With HSE, we obtain for Cl on O's site next to La on Al's site in alpha-Al2O3 (R-3c) (charge 0, spin 1/2, about C1 symmetry, nucleus: Al with 6 O at 1.85 to 2.11 Å, 2.95 Å from the atom with the most spin) (remark: this charge is never the stable one; the isotropic part lacks core polarization) a principal ²⁷Al hyperfine value (smallest in size) of 527 MHz, a principal ²⁷Al hyperfine value (middle in size) of 529 MHz and a principal ²⁷Al hyperfine value (largest in size) of 574 MHz.
Calculations on Sc on Al's site next to interstitial N in wurtzite AlN (P63mc) (charge 0, spin 1/2, about Cs symmetry, nucleus: Al with 5 N at 1.88 to 2.03 Å, 2.01 Å from the atom with the most spin) with HSE (remark: the isotropic part lacks core polarization) yield a principal ²⁷Al hyperfine value (smallest in size) of -40.1 MHz, a principal ²⁷Al hyperfine value (middle in size) of -44.5 MHz and a principal ²⁷Al hyperfine value (largest in size) of -45.3 MHz.